Co₃PtSi₄ in R3 by PET-OMat-S (machine-learned potential) → V/N 12 Å^3/atom
Cd₅ZnSSe₅ in Pm, uniaxially strained by +3.6% along [010], zero transverse strain by GGA-PBE (remark: doubtful) → E_strain 6.969 meV atom⁻¹